ZnPbSe2 (space group P4mm)
functional: MACE-MPA-0 (machine-learned potential)
formation energy: -0.36 eV per atom

PtCoOSe (space group R3m), -2.4% biaxial strain in the (10-10) plane
functional: PBE
density of states within about 0.2 eV of the Fermi level: 0.425 states/eV per atom
mean Fermi velocity: 3.237 10⁵ m/s
mean in-plane stress, positive in tension: -7.469 GPa

FeB3N4 (space group P-6m2), at 1.5 GPa
functional: LDA
density of states within about 0.2 eV of the Fermi level: 0.164 states/eV per atom

Mn2CuAuIn8 (space group P422), +2% uniaxial strain along [110]
functional: PBE
lattice constant a: 6.830 Å
lattice constant c: 5.548 Å
density: 8.272 g/cm³
mean distance to the nearest neighbour: 2.826 Å
shortest distance from Mn to its first shell of neighbours: 2.774 Å
longest distance from Mn to its first shell of neighbours: 2.960 Å

Ba2FeTaO6 (space group P4/mmm), [001], [110] shear strain component = +3%
functional: LDA
mean distance to the nearest neighbour: 2.116 Å
shortest distance from Ba to its first shell of neighbours: 2.673 Å
longest distance from Ba to its first shell of neighbours: 2.991 Å

Nb2AuCuSi4 (space group P-4m2)
functional: PBE
remark: doubtful: it includes the strain energy of another functional's geometry
formation energy: -0.36 eV per atom

ordered ZnSn0.5Si0.5O3 (space group R3), -1.2% (0001) biaxial strain
functional: PBE
volume: 10.4 Å³ per atom

Li2BiNbO6 (space group R3), -1% (10-10) biaxial strain
functional: PBE
remark: doubtful
hole mass (harmonic mean over directions): 2.568 m_e